crystal & case & method & ΔE$_{ZPE}$ of adsorption into the pre-reaction state [eV] & zero-point energy correction to the reaction energy relative to the separated reactants [eV] \\
\hline
unpassivated hexagonal La$_2$O$_3$(0001) & etch step *LaBr2 + HBr(g) → *LaBr2-Br + H (on 1 O), where Br is shared with La (HBr splitting its H-Br bond; once the site has reacted with 2 HBr), supercell cross-section 1.20 nm² & r2SCAN+rVV10 & 0.04 & 0.16 \\